## Cr2MoB12 (Immm)
DFT-PBE results
remark: doubtful: it includes the strain energy of another functional's geometry
E_mix (ref. CrB4 and MoB4, both Immm): 18.82 meV/atom